monoclinic Cs₃UF₇ [Cm]
functional: HSE06
calculated least direct gap: 3.69 eV

La4As2S9 [Pbcn]
functional: HSE06
calculated least direct gap: 2.88 eV
calculated band gap with spin-orbit coupling: 2.88 eV

KSbO2 [C2/c]
functional: HSE06
calculated least direct gap: 2.93 eV
calculated band gap with spin-orbit coupling: 2.93 eV
calculated least direct gap with spin-orbit coupling: 2.93 eV

trigonal SrCaRu₂O₈ [P3̄m1]
functional: HSE06
calculated least direct gap: 2.51 eV

monoclinic Pb₃AtBr₅ [C2/m]
functional: r2SCAN+rVV10
calculated least direct gap: 2.58 eV
calculated band gap with spin-orbit coupling: 1.43 eV
calculated least direct gap with spin-orbit coupling: 1.47 eV

monoclinic UMoO₆ [P2₁/c]
functional: r2SCAN
calculated least direct gap: 2.64 eV
calculated band gap with spin-orbit coupling: 2.26 eV

tetragonal FeAuI₄ [I4̄]
functional: HSE06
calculated least direct gap: 1.83 eV
calculated band gap with spin-orbit coupling: 1.54 eV

RbAgSe [P-6m2]
functional: HSE06
calculated least direct gap: 1.13 eV
calculated band gap with spin-orbit coupling: 0.98 eV

monoclinic Cs₂Sn₂Te₂Se [C2/m]
functional: HSE06
calculated least direct gap: 0.83 eV
calculated band gap with spin-orbit coupling: 0.51 eV
calculated least direct gap with spin-orbit coupling: 0.77 eV

orthorhombic Yb(CO₃)(OH) [P2₁2₁2₁]
functional: HSE06
calculated least direct gap: 4.49 eV

orthorhombic Ca₃AsN [Pnma]
functional: HSE06
calculated least direct gap: 1.70 eV
calculated band gap with spin-orbit coupling: 1.68 eV

monoclinic Li₃CeSc₂Se₆ [C2/m]
functional: r2SCAN
calculated least direct gap: 0.45 eV